Simulation summary

r²SCAN gives diffusion of the pair of substitutional Zn and a vacancy on Si sites along the (211) twin boundary in C11b MoSi2 (remark: not checked against measurements) a migration activation energy Ea,m parallel to [1-20] of 1.76 eV, a migration activation energy Ea,m parallel to [21-5] of 1.76 eV and a lowest-direction migration energy relative to bulk of 1.12 eV.

r²SCAN predicts that gallium diffusion via vacancies in hexagonal NbB2 (niobium diboride) (P6/mmm) (on Nb's site, paired with a vacancy of Nb) (remark: not checked against measurements; the ideal crystal is unstable in this method; activation energies built on it missed their lab check) has a barrier to migration parallel to the (001) plane of 4.62 eV, an upper bound on the 3D migration barrier of 8.16 eV and a highest saddle-point energy for solute jumps, relative to the most stable solute–vacancy pair of 4.62 eV.

r²SCAN predicts that iridium diffusion via vacancies in orthorhombic Ni2Si (dinickel silicide) (Pnma) (on Ni's site, paired with a vacancy of Ni, axes b < a < c) (remark: not checked against measurements; activation energies built on it missed their lab check) has an energy barrier for migration parallel to [010] of 1.50 eV, an upper estimate of the hopping barrier for two-dimensional migration within the (100) plane of 2.16 eV, an upper bound on the 3D migration barrier of 2.37 eV and a highest saddle-point energy for solute jumps, relative to the most stable solute–vacancy pair of 1.50 eV.

PBEsol gives diffusion of scandium-site tin via scandium vacancies in cubic scandium(III) oxide (path: the lowest for long-range travel, charge -2) (remark: not checked against measurements) a migration energy barrier of 2.66 eV.

r²SCAN gives migration of the silver interstitial in cubic RuSi (ruthenium monosilicide) (Pm-3m) (remark: not checked against measurements; sensitive to the numerical settings) a migration energy for three-dimensional diffusion of 1.68 eV and a solution energy at the highest saddle point, relative to bulk Ag of 9.95 eV.

r²SCAN gives migration of the lithium interstitial in tetragonal Ta4N3 (I4/mmm) (vacancy-ordered rock-salt structure) (remark: not checked against measurements; the ideal crystal is unstable in this method) a barrier to migration parallel to the (001) plane of 1.48 eV, a migration energy for three-dimensional diffusion of 2.28 eV and a solution energy at the highest saddle point, relative to bulk Li of 5.44 eV.

optB86b-vdW on r2SCAN geometries gives migration of the nickel interstitial in hexagonal MoP (molybdenum phosphide) (P-6m2) (remark: not checked against measurements) an energy barrier for migration parallel to [001] of 1.94 eV, an upper bound on the 3D migration barrier of 3.29 eV and a solution energy at the highest saddle point, relative to bulk Ni of 4.03 eV.

PBEsol on r2SCAN geometries gives yttrium diffusion via vacancies in cubic TiC (titanium monocarbide) (Fm-3m) (on Ti's site, paired with a vacancy of Ti) (remark: not checked against measurements; an upper bound; a lower path may be missing; activation energies built on it missed their lab check) a migration energy for three-dimensional diffusion of 5.67 eV and a highest saddle-point energy for solute jumps, relative to the most stable solute–vacancy pair of 5.67 eV.

r²SCAN predicts that diffusion of the interstitial N in bulk NiAl (remark: this method missed its lab check) has an activation energy for migration of 0.54 eV.

RPBE on r2SCAN geometries gives antimony diffusion via vacancies in hexagonal NbSi2 (niobium disilicide) (P6222) (on Si's site, paired with a vacancy of Si) (remark: not checked against measurements; activation energies built on it missed their lab check) a migration energy for three-dimensional diffusion of 1.14 eV and a highest saddle-point energy for solute jumps, relative to the most stable solute–vacancy pair of 0.77 eV.

r²SCAN predicts that gallium diffusion via vacancies in cubic HfN (hafnium mononitride) (Fm-3m) (on N's site, paired with a vacancy of N) (remark: not checked against measurements; activation energies built on it missed their lab check) has a migration energy for three-dimensional diffusion of 3.43 eV and a highest saddle-point energy for solute jumps, relative to the most stable solute–vacancy pair of 3.43 eV.

r²SCAN gives Y migration by the vacancy mechanism in Ta (Im-3m) (on Ta's site, paired with a vacancy of Ta) (remark: not checked against measurements) a migration energy for three-dimensional diffusion of 1.04 eV and a highest saddle-point energy for solute jumps, relative to the most stable solute–vacancy pair of 0.22 eV.

optB86b-vdW on r2SCAN geometries gives rhodium diffusion via vacancies in hexagonal VN (vanadium mononitride) (P-6m2) (on V's site, paired with a vacancy of V) (remark: not checked against measurements; activation energies built on it missed their lab check) a barrier to migration parallel to the (001) plane of 2.99 eV, an upper bound on the 3D migration barrier of 2.99 eV and a highest saddle-point energy for solute jumps, relative to the most stable solute–vacancy pair of 2.94 eV.

r²SCAN gives iridium diffusion via vacancies in orthorhombic TiSi (titanium monosilicide) (Pnma) (on Si's site, paired with a vacancy of Si, axes b < c < a) (remark: not checked against measurements; an upper bound; activation energies built on it missed their lab check) an energy barrier for migration parallel to [010] of 3.02 eV, an upper bound on the 3D migration barrier of 3.32 eV and a highest saddle-point energy for solute jumps, relative to the most stable solute–vacancy pair of 3.02 eV.

RPBE on r2SCAN geometries gives Fe migration by the vacancy mechanism in Hf (P63/mmc) (on Hf's site, paired with a vacancy of Hf) (remark: not checked against measurements) a barrier to migration parallel to the (001) plane of 0.66 eV, an upper bound on the 3D migration barrier of 0.66 eV, a highest saddle-point energy for solute jumps, relative to the most stable solute–vacancy pair of 0.67 eV and an impurity–vacancy binding energy (positive if attractive) of 0.05 eV.

r²SCAN gives migration of the ruthenium interstitial in hafnon (hafnium orthosilicate) (path: the lowest for long-range travel along one line, charge +2) (remark: a change of spin could lower the barrier; a doubtful electronic state; not checked against measurements) a migration energy barrier of 2.12 eV and a ΔVm (> 0 if the migration barrier rises under compression) of 6.4 Å3.